Simulation summary

crystal  method  remark  ΔEv [eV]  conduction band offset (CBO) [eV]
GaP on +2.49%-strained Si₇Ge (cation first, with Al–Si pairs)  Ours   (r2SCAN)  positive if it keeps its carrier in the second material  1.17  -0.145